Simulation summary

[HSE06] cubic In2O3, substitutional Tc impurity at the In site (Tc_In), charge +1, spin 3/2, on the In site with 6 O at a mean 2.18 Å, about S6 symmetry, nucleus: In with 6 O at 2.12 to 2.27 Å, 3.35 Å from the atom with the most spin, mean of 6 alike (remark: the isotropic part lacks core polarization): isotropic part of the ¹¹⁵In hyperfine interaction = 63.0 MHz, ¹¹⁵In anisotropic HF coupling A_aniso (A∥ = A_iso + 2A_aniso) = 1.97 MHz